Compound & Symmetry & Theory & Result \\
\hline
monoclinic Na₃NpSn₂Te₆ & #12 & r2SCAN+rVV10 & average partial charge on sodium by Bader partitioning 0.85 e; average partial charge on neptunium by Bader partitioning 1.69 e; average partial charge on tin by Bader partitioning 0.79 e; average partial charge on tellurium by Bader partitioning -0.97 e \\
orthorhombic CoInGa₂ & #63 & r2SCAN & average partial charge on cobalt by Bader partitioning -0.56 e; average partial charge on indium by Bader partitioning 0.43 e; average partial charge on gallium by Bader partitioning 0.07 e \\
tetragonal SrCu₂Sb₂O₄Se₂ & #139 & r2SCAN+rVV10 & average partial charge on strontium by Bader partitioning 1.61 e; average partial charge on copper by Bader partitioning 0.43 e; average partial charge on antimony by Bader partitioning 1.95 e; average partial charge on oxygen by Bader partitioning -1.32 e; average partial charge on selenium by Bader partitioning -0.53 e \\
Y2NiAg & Amm2 & r2SCAN & average partial charge on yttrium by Bader partitioning 1.54 e; average partial charge on nickel by Bader partitioning -1.53 e; average partial charge on silver by Bader partitioning -1.56 e \\
RbPaNpO6 & Imma & r2SCAN & average partial charge on rubidium by Bader partitioning 0.94 e; average partial charge on protactinium by Bader partitioning 3.00 e; average partial charge on neptunium by Bader partitioning 2.85 e; average partial charge on oxygen by Bader partitioning -1.13 e \\
cubic Mn(NO₃)₂ & #205 & r2SCAN+U & average partial charge on manganese by Bader partitioning 1.64 e; average partial charge on nitrogen by Bader partitioning 0.92 e; average partial charge on oxygen by Bader partitioning -0.58 e \\
triclinic Ca₂MgAl₂Si₃O₁₂ & #1 & r2SCAN & average partial charge on calcium by Bader partitioning 1.63 e; average partial charge on magnesium by Bader partitioning 1.77 e; average partial charge on aluminum by Bader partitioning 2.58 e; average partial charge on silicon by Bader partitioning 3.32 e; average partial charge on oxygen by Bader partitioning -1.68 e \\
rhombohedral LaZr₃F₁₅ & #160 & r2SCAN & average partial charge on lanthanum by Bader partitioning 2.45 e; average partial charge on zirconium by Bader partitioning 2.92 e; average partial charge on fluorine by Bader partitioning -0.75 e \\
tetragonal CuGa₂AsTe₂ & #119 & r2SCAN+rVV10 & average partial charge on copper by Bader partitioning 0.19 e; average partial charge on gallium by Bader partitioning 0.71 e; average partial charge on arsenic by Bader partitioning -0.72 e; average partial charge on tellurium by Bader partitioning -0.45 e \\
orthorhombic PtRhTe₂ & #38 & r2SCAN & average partial charge on platinum by Bader partitioning -0.52 e; average partial charge on rhodium by Bader partitioning -0.19 e; average partial charge on tellurium by Bader partitioning 0.36 e \\
HfMnAl2 & P4/mmm & r2SCAN & average partial charge on hafnium by Bader partitioning 0.86 e; average partial charge on manganese by Bader partitioning -0.34 e; average partial charge on aluminum by Bader partitioning -0.26 e \\
rhombohedral BaZn₃Sn₃ & #166 & r2SCAN & average partial charge on barium by Bader partitioning 1.23 e; average partial charge on zinc by Bader partitioning -0.05 e; average partial charge on tin by Bader partitioning -0.36 e \\
rhombohedral Sc₄Co₂Pt & #166 & r2SCAN & average partial charge on scandium by Bader partitioning 1.41 e; average partial charge on cobalt by Bader partitioning -1.77 e; average partial charge on platinum by Bader partitioning -2.10 e \\
trigonal ordered Hf₀.₂₅Zr₀.₇₅Al₂ & #156 & r2SCAN & average partial charge on hafnium by Bader partitioning 0.86 e; average partial charge on zirconium by Bader partitioning 0.97 e; average partial charge on aluminum by Bader partitioning -0.47 e \\
monoclinic La₈Co₃Pt₂ & #12 & r2SCAN & average partial charge on lanthanum by Bader partitioning 1.06 e; average partial charge on cobalt by Bader partitioning -1.53 e; average partial charge on platinum by Bader partitioning -1.95 e \\
monoclinic Sr₃Zn₃In & #12 & r2SCAN & average partial charge on strontium by Bader partitioning 1.27 e; average partial charge on zinc by Bader partitioning -0.99 e; average partial charge on indium by Bader partitioning -0.84 e \\
Cs6SI4 & R-3c & r2SCAN+rVV10 & average partial charge on cesium by Bader partitioning 0.79 e; average partial charge on sulfur by Bader partitioning -1.45 e; average partial charge on iodine by Bader partitioning -0.82 e \\
orthorhombic Cs₂MgI₃Br & #71 & r2SCAN+rVV10 & average partial charge on cesium by Bader partitioning 0.83 e; average partial charge on magnesium by Bader partitioning 1.70 e; average partial charge on iodine by Bader partitioning -0.82 e; average partial charge on bromine by Bader partitioning -0.88 e \\
Nb4AuC2Sb & P-6m2 & r2SCAN & average partial charge on niobium by Bader partitioning 1.43 e; average partial charge on gold by Bader partitioning -1.12 e; average partial charge on carbon by Bader partitioning -1.90 e; average partial charge on antimony by Bader partitioning -0.79 e \\
tetragonal Mg₄Zn₃ & #139 & r2SCAN & average partial charge on magnesium by Bader partitioning 0.98 e; average partial charge on zinc by Bader partitioning -1.30 e \\
monoclinic CuZn₂F₈ & #12 & r2SCAN & average partial charge on copper by Bader partitioning 1.81 e; average partial charge on zinc by Bader partitioning 1.64 e; average partial charge on fluorine by Bader partitioning -0.64 e \\
rhombohedral NaYbSe₂ & #166 & r2SCAN & average partial charge on sodium by Bader partitioning 0.86 e; average partial charge on ytterbium by Bader partitioning 1.77 e; average partial charge on selenium by Bader partitioning -1.32 e \\
orthorhombic Zr₂AuAl & #47 & r2SCAN & average partial charge on zirconium by Bader partitioning 1.09 e; average partial charge on gold by Bader partitioning -1.90 e; average partial charge on aluminum by Bader partitioning -0.29 e \\
orthorhombic TiMnSi₂ & #71 & r2SCAN & average partial charge on titanium by Bader partitioning 1.37 e; average partial charge on manganese by Bader partitioning -0.17 e; average partial charge on silicon by Bader partitioning -0.60 e \\